Calculated properties

RPBE//rev-vdW-DF2 predicts that breakdown of SiHCH₃ already adsorbed on ruthenium (0001) into CH₃* and SiH* (remark: a bond is so stretched that an adsorbate may be little more than its pieces; the barrier may be far too high, as the path may not begin at the reactant's lowest pose) has an activation barrier from the adsorbed reactant of 1.29 eV.